crystal, space group, functional, result
tetragonal AuCuCs2I6, "I4/mmm, #139", r2SCAN+rVV10, bulk over shear modulus 1.96; longitudinal sound speed 2.18 km/s; transverse sound speed 1.20 km/s; mean sound speed 1.34 km/s; Debye temperature 118 K; minimum lattice thermal conductivity 0.22 W/(m K)
hexagonal TiScC2, "P6_3/mmc, #194", r2SCAN, quadrupole coupling size (Ti) 18.8 MHz; highest NQR line (Ti) 4.02 MHz; field gradient Vzz (C) 2.91 ×10²¹ V/m²; field gradient's asymmetry (C) 0.00
cubic Hg3KRb4F12, "Im-3m, #229", HSE06, computed gap of one spin 4.10 eV
monoclinic GaPt4Si3, "Pm, #6", r2SCAN, computed band gap with spin-orbit coupling 0.00 eV